LiZnCl3(0001) surface in #148 / DFT (r2SCAN) / ionization energy: 8.40 eV
BeSc2Te4(101) surface in #62 / r²SCAN+rVV10 / ionization energy: 5.17 eV
MgPdTeO6 in P312, (0001) surface / DFT (r2SCAN) / ionization energy: 8.35 eV
SrAl2ThO6(01-15) surface in #155 / DFT (r2SCAN) / ionization energy: 5.85 eV